orthorhombic MgHg3Te4 (No. 38), in the unit cell of CdHg3Te4 / BEEF-vdW / lowest optical phonon at the zone centre (negative if imaginary) 14.74 cm⁻¹
orthorhombic InGaAlP3 (No. 44) / r2SCAN / lowest optical phonon at the zone centre (negative if imaginary) 79.42 cm⁻¹ / mean lattice thermal conductivity at 300 K 34.55 W/(m K) / mean lattice thermal conductivity at 300 K with a single isotope of each element 35.06 W/(m K)
tetragonal K2MnCl4Br2 (No. 139), (001) in-plane biaxial strain of +1.2% / HSE06 / lowest optical phonon at the zone centre (negative if imaginary) -30.02 cm⁻¹
V3W5 (P4/mmm) / MACE-MPA-0 (machine-learned potential) / lowest optical phonon at the zone centre (negative if imaginary) 59.46 cm⁻¹
tetragonal Al3As2Sb (No. 119) / r2SCAN / lowest optical phonon at the zone centre (negative if imaginary) 78.12 cm⁻¹ / mean lattice thermal conductivity at 300 K 47.19 W/(m K) / lattice thermal conductivity across the c axis at 300 K 53.43 W/(m K) / mean lattice thermal conductivity at 300 K with a single isotope of each element 48.14 W/(m K)
NbSe2Br2 (C2/m), on the lattice of NbSe2I2 / rVV10 / lowest optical phonon at the zone centre (negative if imaginary) 38.37 cm⁻¹
rhombohedral CdY4Zn2Al (No. 166) / PBEsol / lowest optical phonon at the zone centre (negative if imaginary) 81.28 cm⁻¹ / resistivity from phonons at 300 K (in the basal plane) 57.22 μΩ cm / resistivity from phonons at 300 K (along c) 83.96 μΩ cm / electron-phonon coupling constant λ 0.378 / electrons' mean free path at 300 K 3.290 nm
orthorhombic Ga3AlSb4 (No. 38) / LDA / lowest optical phonon at the zone centre (negative if imaginary) 40.62 cm⁻¹
cubic Sc3ZnN (No. 221) / LDA / lowest optical phonon at the zone centre (negative if imaginary) 138.3 cm⁻¹
trigonal SrMn2Sb2 (No. 164), (0001) in-plane biaxial strain of +1% / SevenNet-l3i5 (machine-learned potential) (remark: not the ground state) / lowest optical phonon at the zone centre (negative if imaginary) 47.22 cm⁻¹
LiLa2NbO6 (P21/c), +1.5% shear strain between [001] and [010] / PET-OMAD-S+D3(BJ) (machine-learned potential) / lowest optical phonon at the zone centre (negative if imaginary) 77.84 cm⁻¹
trigonal InGa4BAs6 (No. 156) / PBEsol / lowest optical phonon at the zone centre (negative if imaginary) 34.14 cm⁻¹
SnSi7C8 (P-4m2) / r2SCAN / lowest optical phonon at the zone centre (negative if imaginary) 113.0 cm⁻¹ / mean lattice thermal conductivity at 300 K 168.8 W/(m K) / lattice thermal conductivity across the c axis at 300 K 216.3 W/(m K) / lattice thermal conductivity along the c axis at 300 K 73.87 W/(m K) / mean lattice thermal conductivity at 300 K with a single isotope of each element 205.1 W/(m K)
tetragonal Sc2GaAlN4 (No. 123) / PBEsol / lowest optical phonon at the zone centre (negative if imaginary) 114.9 cm⁻¹
tetragonal MgIn2SnAs4 (No. 121), P = 0.5 GPa / r2SCAN / lowest optical phonon at the zone centre (negative if imaginary) 59.74 cm⁻¹
Zn6S5Te (P3m1) / r2SCAN / lowest optical phonon at the zone centre (negative if imaginary) 34.09 cm⁻¹ / mean lattice thermal conductivity at 300 K 12.25 W/(m K) / lattice thermal conductivity across the c axis at 300 K 14.05 W/(m K) / mean lattice thermal conductivity at 300 K with a single isotope of each element 12.79 W/(m K)
rhombohedral CdAl4As4Se (No. 160) / PBEsol / lowest optical phonon at the zone centre (negative if imaginary) 35.07 cm⁻¹ / mean electronic relative permittivity 9.240 / mean lattice thermal conductivity at 300 K 12.32 W/(m K) / lattice thermal conductivity across the c axis at 300 K 16.33 W/(m K) / mean lattice thermal conductivity at 300 K with a single isotope of each element 12.41 W/(m K) / long-wavelength refractive index (mean over directions) 3.040
tetragonal AgLiHgSiTe4 (No. 82) / HSE06 / lowest optical phonon at the zone centre (negative if imaginary) 29.72 cm⁻¹
orthorhombic TaNbMo8 (No. 65), (001) in-plane biaxial strain of -1% / MACE-MPA-0 (machine-learned potential) / lowest optical phonon at the zone centre (negative if imaginary) 111.5 cm⁻¹
tetragonal VNi2Si2 (No. 139) / HISS / lowest optical phonon at the zone centre (negative if imaginary) 156.9 cm⁻¹
cubic Ni6Zn2N (No. 225) / HSE06 / lowest optical phonon at the zone centre (negative if imaginary) 116.7 cm⁻¹
rhombohedral CsYSTe (No. 160) / HSE06 / lowest optical phonon at the zone centre (negative if imaginary) 54.21 cm⁻¹
MgHg3Se4 (I-42m) / r2SCAN / lowest optical phonon at the zone centre (negative if imaginary) 19.51 cm⁻¹ / mean lattice thermal conductivity at 300 K 0.559 W/(m K) / lattice thermal conductivity along the c axis at 300 K 0.585 W/(m K) / mean lattice thermal conductivity at 300 K with a single isotope of each element 0.560 W/(m K)
orthorhombic ZrSi2C3 (No. 44), -3% strain applied along the [010] axis / PET-OMAD-S (machine-learned potential) / lowest optical phonon at the zone centre (negative if imaginary) 163.1 cm⁻¹
monoclinic Sc4S4TeSe (No. 12) / PET-MAD-S 1.6 (machine-learned potential) / lowest optical phonon at the zone centre (negative if imaginary) 50.47 cm⁻¹
NaAg3TiSe4 (P-43m) / PET-OMAD-S (machine-learned potential) / lowest optical phonon at the zone centre (negative if imaginary) 34.20 cm⁻¹
trigonal CdZnSSe (No. 156), (0001) in-plane biaxial strain of -2.4% / r2SCAN / lowest optical phonon at the zone centre (negative if imaginary) 24.91 cm⁻¹
cubic Ti3Cu (No. 225) / HSE06 / lowest optical phonon at the zone centre (negative if imaginary) 136.5 cm⁻¹
rhombohedral MgPbF6 (No. 148) / PBEsol+D3 / lowest optical phonon at the zone centre (negative if imaginary) 103.3 cm⁻¹
AuIrS2 (R-3m) / PET-OMAD-S+D3(BJ) (machine-learned potential) / lowest optical phonon at the zone centre (negative if imaginary) 87.84 cm⁻¹
rhombohedral Zn2HfSnO6 (No. 146) / r2SCAN / lowest optical phonon at the zone centre (negative if imaginary) 115.7 cm⁻¹
tetragonal Ag5Al (No. 123), P = 3 GPa / WC / lowest optical phonon at the zone centre (negative if imaginary) 72.42 cm⁻¹